Calculated properties

r²SCAN gives ReHfPb2O6 [C2/m, no. 12] a density of 10.87 g/cm³, an energy above competing phases of 67 meV/atom and a cohesive energy of 5.73 eV/atom. r²SCAN gives MgSnP2 [Pmc21] a density of 3.41 g/cm³ and a cohesive energy of 3.33 eV/atom. r2SCAN+U gives MoFe2O6 [Aea2, no. 41] a density of 4.35 g/cm³ and an energy above competing phases of 99 meV/atom. r²SCAN gives semi-Heusler CuMnSb a density of 7.08 g/cm³, an energy above competing phases of 28 meV/atom, a cohesive energy of 3.35 eV/atom and a states at Fermi level of 0.09 per eV per atom. r²SCAN predicts that Mn2YGe2 [I4/mmm, no. 139] has a density of 6.31 g/cm³ and a cohesive energy of 4.26 eV/atom. Experiment gives it a density of 6.63 g/cm³ (ThCr2Si2 type, powder, 293 K, from lattice constants, neutron diffraction). r2SCAN+rVV10 predicts that Zr2N2Te [P63/mmc, no. 194] has a density of 6.76 g/cm³, a cohesive energy of 6.52 eV/atom and a states at Fermi level of 0.091 per eV per atom. r²SCAN gives TaYN [Pmmn, no. 59] a density of 9.85 g/cm³, an energy above competing phases of 64 meV/atom, a cohesive energy of 6.87 eV/atom and a states at Fermi level of 0.48 per eV per atom. r2SCAN+U predicts that columbite-type V2NiO6 [Pbcn, no. 60] has a density of 4.81 g/cm³ and an energy above competing phases of 7 meV/atom. r²SCAN gives Sr2YPSe6 [P-1] a density of 4.23 g/cm³, an energy above competing phases of 191 meV/atom and a cohesive energy of 4.04 eV/atom. r²SCAN gives Mo3Er [Fm-3m, no. 225] a density of 10.90 g/cm³, an energy above competing phases of 329 meV/atom and a states at Fermi level of 1.04 per eV per atom. r2SCAN+U gives Cu2Nd2O5 [P42/m, no. 84] a density of 7.03 g/cm³ and an energy above competing phases of 20 meV/atom. r2SCAN+rVV10 gives Zn3HgSe3S [Cm, no. 8] a density of 5.99 g/cm³, an energy above competing phases of 28 meV/atom and a cohesive energy of 2.81 eV/atom.